DFT results

* amorphous Si3N4 with 4.3 NH2 and 4.3 NH per 100 Å² of surface, reaction N-H* + Ru(chd)(CO)3 → N-Ru(CO)3(chd·H)* (Ru(chd)(CO)3 = tricarbonyl(1,3-cyclohexadiene)ruthenium), simulation cell cross-section 1.16 nm²: r2SCAN+rVV10 (remark: its edge-sharing tetrahedra may be unusually reactive; one patch of a glass that a learned potential made; the slab has a lower form) length of the new H-C bond in the product 1.19 Å, length of the new Ru-N bond in the product 2.09 Å
* amorphous WO3 with 4.1 OH per nm² (a model of tungsten's native oxide), reaction O-H* + Ru(C6H6)(chd) → O-Ru(C6H6)(chd·H)* (Ru(C6H6)(chd) = (benzene)(1,3-cyclohexadiene)ruthenium), 1.46 nm² cell: r2SCAN+rVV10 (remark: one patch of a glass that a learned potential made) length of the new H-C bond in the product 1.09 Å, length of the new Ru-O bond in the product 2.21 Å
* a-TiO2 with a surface OH coverage of 4.1 per nm², reaction O-H* + Mo(cht)(CO)3 → O-Mo(CO)3(cht·H)* (Mo(cht)(CO)3 = tricarbonyl(cycloheptatriene)molybdenum), simulation cell cross-section 1.46 nm²: r2SCAN+rVV10 (remark: one patch of a glass that a learned potential made) length of the new H-C bond in the product 1.09 Å, length of the new Mo-O bond in the product 2.10 Å
* H-passivated Si(100)-2×1 with each dimer atom bonded to one H, reaction Si-H* + Ru(cymene)(chd) → Si-Ru(chd)(cymene·H)* (Ru(cymene)(chd) = (1,3-cyclohexadiene)(p-cymene)ruthenium), simulation cell cross-section 1.18 nm²: r2SCAN+rVV10 (remark: the product is barely a minimum) length of the new H-C bond in the product 1.29 Å, length of the new Ru-Si bond in the product 2.48 Å